Simulation summary

When CF3⁺ formation by elimination of neutral C2F5 from gas-phase C3F8⁺ (parent molecule: octafluoropropane) is calculated with ωB97M-V//ωB97X-D3(BJ) (remark: not checked against measurements), the fragmentation energy at 0 K is 0.73 eV.
We ran ωB97M-V//ωB97X-D3(BJ) on the gas-phase dissociation Rh(NH2)3⁺ → Rh(NH2)2 + NH2⁺ (remark: not checked against measurements) and found that its fragmentation energy at 0 K is 5.85 eV.
When the gas-phase dissociation Sn(tBu)(NMe2)⁻ → Sn(NMe2)⁻ + tBu is calculated with ωB97M-V//ωB97X-D3(BJ) (remark: not checked against measurements), the fragmentation energy at 0 K is 1.93 eV.
When the gas-phase dissociation GeH2(thf)⁻ (in loosely held pieces) → GeH(thf) + H⁻ (thf: tetrahydrofuran) is calculated with ωB97M-V//ωB97X-D3(BJ) (remark: not checked against measurements), the fragmentation energy at 0 K is 2.82 eV.
We ran ωB97M-V//ωB97X-D3(BJ) on the gas-phase dissociation SiMe(OMe)⁻ → Si(OMe)⁻ + CH3 (remark: not checked against measurements; more diffuse functions might bind the anion more; the ion is at best metastable) and found that its fragmentation energy at 0 K is 2.86 eV.
When the gas-phase dissociation TeO(OH)2⁻ → Te(OH)2 + O⁻ is calculated with ωB97M-V//ωB97X-D3(BJ) (remark: not checked against measurements), the fragmentation energy at 0 K is 3.73 eV.
We ran ωB97M-V//ωB97X-D3(BJ) on gas-phase decomposition of the MoF2(NH2)⁻ anion to NH2⁻ and neutral MoF2 (remark: not checked against measurements; a ground state's spin is unsure) and found that its fragmentation energy at 0 K is 3.84 eV.
When the dissociation of gas-phase SOF4⁺ into SF4⁺ and O is calculated with ωB97M-V//ωB97X-D3(BJ) (remark: not checked against measurements), the fragmentation energy at 0 K is 3.17 eV.
When the gas-phase dissociation GaCl3(PMe3)⁺ → GaCl2(PMe3) + Cl⁺ is calculated with ωB97M-V//ωB97X-D3(BJ) (remark: not checked against measurements), the fragmentation energy at 0 K is 8.37 eV.
When the dissociation of TaClBr⁻ into TaCl and Br⁻ in the gas phase is calculated with ωB97M-V//ωB97X-D3(BJ) (remark: not checked against measurements; includes a large, rough spin-orbit shift; a ground state's spin is unsure), the fragmentation energy at 0 K is 2.66 eV.
We ran ωB97M-V//ωB97X-D3(BJ) on the gas-phase dissociation nPrCOOH⁺ (rearranged) → nPr⁺ (rearranged) + HOCO (parent molecule: butyric acid) (remark: not checked against measurements) and found that its fragmentation energy at 0 K is 1.81 eV.
When the gas-phase dissociation Cu(CO)2⁻ → Cu(CO)⁻ (as loosely held pieces) + CO is calculated with ωB97M-V//ωB97X-D3(BJ) (remark: not checked against measurements; a ground state's spin is unsure), the fragmentation energy at 0 K is 0.84 eV.
When the gas-phase dissociation Al(OEt)2⁻ → Al(OEt) + OEt⁻ is calculated with ωB97M-V//ωB97X-D3(BJ) (remark: not checked against measurements), the fragmentation energy at 0 K is 2.54 eV.
We ran ωB97M-V//ωB97X-D3(BJ) on gas-phase fragmentation of the InO(OH)⁻ anion to InO⁻ and neutral OH (remark: not checked against measurements) and found that its fragmentation energy at 0 K is 2.39 eV.
When the gas-phase dissociation AlMe2(OH)⁻ → AlMe2⁻ + OH is calculated with ωB97M-V//ωB97X-D3(BJ) (remark: not checked against measurements; the ion is at best metastable), the fragmentation energy at 0 K is 4.52 eV.
We ran ωB97M-V//ωB97X-D3(BJ) on the gas-phase dissociation InMe2(OPh)⁻ → InMe2⁻ + OPh (remark: not checked against measurements) and found that its fragmentation energy at 0 K is 2.56 eV.
When CO⁺ formation by elimination of neutral Co(CO)(NO) from gas-phase Co(CO)2(NO)⁺ is calculated with ωB97M-V//ωB97X-D3(BJ) (remark: not checked against measurements; unsure, as CCSD(T) disagrees; spin-contaminated), the fragmentation energy at 0 K is 8.16 eV.
When the formation of CClBr2⁺ by gas-phase elimination of atomic I from the rearranged molecular ion CClBr2I⁺ is calculated with ωB97M-V//ωB97X-D3(BJ) (remark: not checked against measurements; the ion is at best metastable), the fragmentation energy at 0 K is -0.11 eV.
When the dissociation of gas-phase C2H5Cl⁺ into C2H5⁺ and Cl (parent molecule: chloroethane) is calculated with ωB97M-V//ωB97X-D3(BJ) (remark: not checked against measurements), the fragmentation energy at 0 K is 0.79 eV.
When the neutral loss of WHCl4 from rearranged gaseous WHCl5⁺ yielding Cl⁺ is calculated with ωB97M-V//ωB97X-D3(BJ) (remark: not checked against measurements), the fragmentation energy at 0 K is 7.71 eV.
When the gas-phase dissociation Cu(hfac)⁺ → Cu + hfac⁺ (rearranged) (hfac: hexafluoroacetylacetonato) is calculated with ωB97M-V//ωB97X-D3(BJ) (remark: not checked against measurements; the double hybrid and the other functionals disagree), the fragmentation energy at 0 K is 4.85 eV.
When the gas-phase dissociation GeCl(OMe)⁻ → GeCl⁻ + OCH3 is calculated with ωB97M-V//ωB97X-D3(BJ) (remark: not checked against measurements), the fragmentation energy at 0 K is 3.41 eV.
We ran ωB97M-V//ωB97X-D3(BJ) on the gas-phase dissociation AlMe2(Me-amd)⁺ → AlMe2 + Me-amd⁺ (rearranged) (Me-amd: N,N'-dimethylacetamidinato) (remark: not checked against measurements) and found that its fragmentation energy at 0 K is 5.69 eV.
We ran ωB97M-V//ωB97X-D3(BJ) on the gas-phase dissociation nHexNH2⁺ → CH3CH2CH2CH2CH2CHNH2⁺ + H (parent molecule: hexylamine) (remark: not checked against measurements) and found that its fragmentation energy at 0 K is 0.77 eV.
When the dissociation of gas-phase VO2Br⁺ into VO2⁺ and Br is calculated with ωB97M-V//ωB97X-D3(BJ) (remark: not checked against measurements), the fragmentation energy at 0 K is 1.49 eV.
We ran ωB97M-V//ωB97X-D3(BJ) on gas-phase fragmentation of the Ir(CO)2⁻ anion to Ir(CO)⁻ and neutral CO (remark: not checked against measurements; unsure, as CCSD(T) disagrees; includes a large, rough spin-orbit shift) and found that its fragmentation energy at 0 K is 2.70 eV.
We ran ωB97M-V//ωB97X-D3(BJ) on the gas-phase dissociation Hf(O)H2⁻ → Hf(O)H⁻ + H (remark: not checked against measurements) and found that its fragmentation energy at 0 K is 2.94 eV.
When gas-phase fragmentation of the Ir(C2H4)(CO)⁻ anion to Ir(CO)⁻ and neutral C2H4 is calculated with ωB97M-V//ωB97X-D3(BJ) (remark: not checked against measurements; unsure, as CCSD(T) disagrees; includes a large, rough spin-orbit shift), the fragmentation energy at 0 K is 2.19 eV.
When the gas-phase dissociation SnF2(OH)⁺ → SnF2 + OH⁺ is calculated with ωB97M-V//ωB97X-D3(BJ) (remark: not checked against measurements), the fragmentation energy at 0 K is 5.15 eV.
When the dissociation of BF(OH)⁻ into B(OH) and F⁻ in the gas phase is calculated with ωB97M-V//ωB97X-D3(BJ) (remark: not checked against measurements), the fragmentation energy at 0 K is 2.47 eV.
When the gas-phase dissociation GeH2(CO)⁻ → GeH2⁻ + CO is calculated with ωB97M-V//ωB97X-D3(BJ) (remark: not checked against measurements), the fragmentation energy at 0 K is 0.17 eV.
We ran ωB97M-V//ωB97X-D3(BJ) on TeHF⁻(g) → TeF⁻(g) + H(g) (remark: not checked against measurements) and found that its fragmentation energy at 0 K is 1.66 eV.